Calculations on interstitial H near the interface of SiO2 on the polar faces of GaN (5.0 Å into the GaN from interface 1, the Ga face, (0001), of GaN against SiO2, bonded to 1 N at charge +1, bonded to 3 Ga at charge -1) with HSE06 (remark: one site in one model; shallow levels aren't counted) yield a lowest-energy charge state with the Fermi level at the GaN valence band edge of 1 e and a lowest-energy charge state with the Fermi level at the GaN CBM of -1 e.